Simulation summary

1. CuPSe (#62), (001)-oriented surface, d_slab = 10.7 Å: r2SCAN density of states within about 0.2 eV of the Fermi level 0.478 states/eV per atom
2. Cu5Zn4Sn (#123): r2SCAN volume 14 Å³/atom
3. Tl2Cu2SnSe4 (#42), neutral Tl-on-Sn antisite (TlSn), 36 atoms per supercell: HSE06 (remark: doubtful: a missing or small moment may come from starting with too little spin, or none) theoretical widest gap near the Fermi level 0.831 eV, theoretical gap between filled and empty levels 0.000 eV
4. Yb3AuIn3Ge2 (#189), (10-10)-oriented surface, d_slab = 18.9 Å: GAM work function 3.2 eV
5. Zr2Zn3 (#63), (001)-oriented surface, d_slab = 6.3 Å: PBEsol work function 4.2 eV
6. cubic BaF2 (Fm-3m), neutral Ba interstitial, 24-atom cell, Ba-rich: HSE06 formation energy 3.8 eV
7. Nb3TeI7 (P3m1): HSE12s theoretical band gap 1.2 eV
8. TaMoS4 (R3m), Bi substituting for Ta, 1 in 4: r²SCAN+D3(BJ) lattice constant a 3.316 Å, lattice constant c 36.58 Å, mean distance from the doped site to its 6 nearest neighbours 2.665 Å, change in volume per atom 4.611 %
9. RbGaF3 (P-1): HSEsol theoretical band gap 6.2 eV
10. Co2Zr3Si4 (#12), Sc atom occupying a Zr lattice site (ScZr) (13-fold site), 1 in every 9 substituted: optB88-vdW density of states within about 0.4 eV of the Fermi level 0.594 states/eV per atom
11. V2Ir3Al (#123): PBEsol formation energy -0.6 eV/atom
12. AlNbO4 (#109), Hg atom occupying an Al lattice site (HgAl), 1 in every 6 substituted: r2SCAN lattice constant a 6.546 Å, lattice constant c 6.027 Å, change in volume per atom 4.326 %
13. MgMo2Si2 (#127), neutral Mg-on-Mo antisite (MgMo), 30 atoms per supercell: PBEsol density of states within about 0.4 eV of the Fermi level 0.293 states/eV per atom
14. Co3Ni2Ag (#187), (11-20)-oriented surface, d_slab = 3.8 Å: HISS theoretical band gap 0.0 eV
15. V2Ru (#164): PET-OMat-S (machine-learned potential) elastic constant C44 100.5 GPa, Poisson's ratio (Hill average) 0.313, longitudinal speed of sound in a polycrystal 6.468 km/s, transverse speed of sound in a polycrystal 3.376 km/s, elastic Debye temperature 472.6 K
16. TiHf2S6 (#162), freestanding sheet, number of layers: 1: rev-vdW-DF2 ionization energy 6.3 eV